DFT results

GGA-PBEsol gives Na₂CuAs (space group #63) a heat of formation of -0.34 eV per atom.
r²SCAN gives Sr₂Mn₄GeP₃ (space group #123) a heat of formation of -0.85 eV per atom.
r²SCAN+U+rVV10 predicts that TiV2I6 (space group P-3m1) has a heat of formation of -0.85 eV per atom.
GGA-PBE predicts that gallium orthophosphate (space group #74) has a heat of formation of -1.92 eV per atom. In the lab, GaPO4 (trigonal, P3121) shows a formation enthalpy of -1413 kJ/mol.
r²SCAN gives Mn₇ThO₁₂ (space group #1) a heat of formation of -2.30 eV per atom.
r²SCAN predicts that LuNi₂Pb (space group #225) has a heat of formation of -0.26 eV per atom.
r²SCAN+rVV10 gives holmium oxybromide (space group #130) a heat of formation of -3.30 eV per atom.
r²SCAN predicts that dolomite calcium magnesium carbonate has a heat of formation of -2.33 eV per atom. Measurements on it find a formation enthalpy of -2326.3 kJ/mol (298.15 K).
r²SCAN predicts that SmAg₄In (space group #216) has a heat of formation of -0.27 eV per atom.
r²SCAN gives Si₂AsPH₂ (space group #6) a heat of formation of -0.08 eV per atom.
r²SCAN predicts that Pd₂PbBi (space group #36) has a heat of formation of -0.28 eV per atom.
r²SCAN predicts that Ba₂Sr₂Cu₂Fe₂O₉ (space group #123) has a heat of formation of -2.12 eV per atom.
r²SCAN+rVV10 predicts that KNiAlF₆ (space group #74) has a heat of formation of -3.20 eV per atom.
r²SCAN predicts that silicon dioxide (space group #115) has a heat of formation of -2.98 eV per atom. In experiments on SiO2 (cristobalite), the formation enthalpy is -909.5 kJ/mol (298 K).
r²SCAN predicts that Al₂Si₄O₁₁ (space group #1) has a heat of formation of -3.08 eV per atom.
rev-vdW-DF2 predicts that BiAsSe₃ (space group #160) has a heat of formation of -0.22 eV per atom.
HSEsol predicts that ordered Au₂Te₀.₃S₀.₇ (space group #1) has a heat of formation of -0.02 eV per atom.
r²SCAN+D4 gives Ge2HS4Cl (space group P1) a heat of formation of -0.47 eV per atom.
r²SCAN+rVV10 predicts that Tl3AsS4 (space group I-43m) has a heat of formation of -0.33 eV per atom.
GGA-PBE predicts that A15 V₃Sn has a heat of formation of -0.06 eV per atom. When it is measured, the formation enthalpy is -66.9 kJ/mol (cubic, 298 K).
r²SCAN+rVV10 predicts that BAsO₃ (space group #57) has a heat of formation of -1.88 eV per atom.
r²SCAN gives SrPtSn (space group #62) a heat of formation of -0.94 eV per atom.
r²SCAN gives ThNiSi₂ (space group #63) a heat of formation of -0.86 eV per atom.
r²SCAN gives CsCa2Nb3O10 (space group P4/mmm) a heat of formation of -3.02 eV per atom.
r²SCAN predicts that HfPt₅Zn₂ (space group #139) has a heat of formation of -0.86 eV per atom.
r²SCAN+rVV10 predicts that KSb2O3Br (space group R3m) has a heat of formation of -1.55 eV per atom.
GGA-PBE predicts that LuAuO₂ (space group #194) has a heat of formation of -2.19 eV per atom.
GGA-PBE gives YCuBeSi2 (space group I-4m2) a heat of formation of -0.48 eV per atom.
r²SCAN+rVV10 gives Cs₂RaSrI₆ (space group #14) a heat of formation of -1.89 eV per atom.
r²SCAN predicts that U₃Bi₂N₂ (space group #139) has a heat of formation of -1.08 eV per atom.
r²SCAN gives Y₂Mg₃Rh₈Bi₃ (space group #123) a heat of formation of -0.50 eV per atom.
r²SCAN predicts that BaSm2PtO5 (space group P4/mbm) has a heat of formation of -2.92 eV per atom.